Calculated properties

* Sr2FeO3F [P4/nmm]: GGA-PBE (remark: doubtful) density of states within about 0.4 eV of the Fermi level 0.273 states/eV per atom, spin polarisation near the Fermi level -62.00 %
* RhCoCuNi [No. 25], Pmm2 order with 100% unlike pairs: AM05 density of states within about 0.4 eV of the Fermi level 1.279 states/eV per atom, spin polarisation near the Fermi level -52.93 %, largest spin moment on one atom 1.897 μB
* HfCO₄ [No. 47], at 5 GPa: GGA-PBEsol (remark: doubtful) density of states within about 0.4 eV of the Fermi level 0.234 states/eV per atom
* TaNbCN [P-6]: LDA (VWN) density of states within about 0.4 eV of the Fermi level 0.416 states/eV per atom
* NbMo₃S₇Se [No. 156], +1% biaxial strain in the (0001) plane, other dimensions held: BLYP (remark: doubtful) density of states within about 0.4 eV of the Fermi level 0.195 states/eV per atom
* NbSiC₂ [No. 156]: r²SCAN density of states within about 0.4 eV of the Fermi level 0.372 states/eV per atom
* Mn₃PtCu₂Al₆ [No. 10], at 4.5 GPa: revTPSS density of states within about 0.4 eV of the Fermi level 0.414 states/eV per atom, spin polarisation near the Fermi level -15.57 %, largest spin moment on one atom 2.154 μB
* Co₄Ni₄Si₃Ge [No. 6], +2% uniaxial strain along [010], other dimensions held: GGA-PBEsol density of states within about 0.4 eV of the Fermi level 0.807 states/eV per atom